First-principles data

At the PBE+D3(BJ) level, a neutral Se vacancy (site 2 of 5) in Pt4S3Se5 [P3m1] (36-atom cell) shows a mean radial shift ⟨Δr⟩ of the defect's first neighbours (negative if inward) of -0.013 Å and a maximum host-atom displacement of 0.074 Å. According to DFT-PBEsol, a neutral vacancy on the Ni sublattice (site 2 of 3) in Ni₃TeO₆ [R3, No. 146] (calculated in a cell of 40 atoms) has a mean radial shift ⟨Δr⟩ of the defect's first neighbours (negative if inward) of 0.091 Å and a maximum host-atom displacement of 0.132 Å. According to DFT-PBEsol, a neutral La antisite on the Nb site (site 2 of 2) in LaYNb₂O₈ [C2, No. 5] (calculated in a cell of 24 atoms) has a mean radial shift ⟨Δr⟩ of the defect's first neighbours (negative if inward) of 0.392 Å and a maximum host-atom displacement of 0.571 Å. According to DFT-r2SCAN, a neutral vacancy on the H sublattice in fluorite-type LaH₂ [Fm-3m, No. 225] (calculated in a cell of 48 atoms) has a mean radial shift ⟨Δr⟩ of the defect's first neighbours (negative if inward) of 0.058 Å and a maximum host-atom displacement of 0.058 Å. At the DFT-PBE level, a neutral vacancy on the Zn sublattice (site 2 of 4) in MgCdZn₄O₆ [P3m1, No. 156] (calculated in a cell of 36 atoms) shows a mean radial shift ⟨Δr⟩ of the defect's first neighbours (negative if inward) of 0.359 Å and a maximum host-atom displacement of 0.397 Å. According to DFT-PBE, a neutral vacancy on the P sublattice (site 2 of 2) in Ga₃AlP₂As₂ [R3m, No. 160] (calculated in a cell of 32 atoms) has a mean radial shift ⟨Δr⟩ of the defect's first neighbours (negative if inward) of -0.075 Å and a maximum host-atom displacement of 0.286 Å. At the DFT-r2SCAN level, a neutral vacancy on the Ga sublattice (5-fold site) in K₂Ga₃ [I4/mmm, No. 139] (calculated in a cell of 30 atoms) shows a mean radial shift ⟨Δr⟩ of the defect's first neighbours (negative if inward) of -0.454 Å and a maximum host-atom displacement of 2.179 Å. According to DFT-r2SCAN, a neutral vacancy on the Zr sublattice in ZrPt₃Si₄ [Pm, No. 6] (calculated in a cell of 32 atoms) has a mean radial shift ⟨Δr⟩ of the defect's first neighbours (negative if inward) of -0.159 Å and a maximum host-atom displacement of 0.444 Å. According to DFT-PBE, a neutral Sb-on-In antisite in InSbTe3 [P-1] (30-atom cell) has a mean radial shift ⟨Δr⟩ of the defect's first neighbours (negative if inward) of -0.051 Å and a maximum host-atom displacement of 0.369 Å. According to DFT-PBEsol, a neutral W vacancy in W2MoSi6 [C222] (36-atom cell) has a mean radial shift ⟨Δr⟩ of the defect's first neighbours (negative if inward) of -0.080 Å and a maximum host-atom displacement of 0.128 Å. At the DFT-r2SCAN level, a neutral Zn vacancy in spinel ZnGa2O4 [Fd-3m] (28-atom cell) shows a mean radial shift ⟨Δr⟩ of the defect's first neighbours (negative if inward) of 0.113 Å and a maximum host-atom displacement of 0.123 Å. At the DFT-PBE level, a neutral Mg antisite on the Pr site in cubic Laves phase Mg₂Pr (calculated in a cell of 24 atoms) shows a mean radial shift ⟨Δr⟩ of the defect's first neighbours (negative if inward) of -0.011 Å and a maximum host-atom displacement of 0.012 Å. At the DFT-PBE level, a neutral vacancy on the Sb sublattice (10-fold site) in InAu₂BiSb₂ [R3m, No. 160] (calculated in a cell of 24 atoms) shows a mean radial shift ⟨Δr⟩ of the defect's first neighbours (negative if inward) of -0.123 Å and a maximum host-atom displacement of 0.863 Å. According to DFT-PBE, a neutral vacancy on the Ge sublattice in SnGeSi₆ [P-42m, No. 111] (calculated in a cell of 32 atoms) has a mean radial shift ⟨Δr⟩ of the defect's first neighbours (negative if inward) of -0.302 Å and a maximum host-atom displacement of 0.552 Å. At the DFT-PBE level, a neutral Co antisite on the Lu site in LuCoMnSi₂ [I-4m2, No. 119] (calculated in a cell of 25 atoms) (remark: doubtful) shows a mean radial shift ⟨Δr⟩ of the defect's first neighbours (negative if inward) of -0.010 Å and a maximum host-atom displacement of 0.075 Å. According to DFT-PBE, a neutral Al vacancy (5-fold site) in BaAl4 [Immm] (under -3% of biaxial strain in the (100) plane, 25-atom cell) has a mean radial shift ⟨Δr⟩ of the defect's first neighbours (negative if inward) of -0.240 Å and a maximum host-atom displacement of 0.330 Å.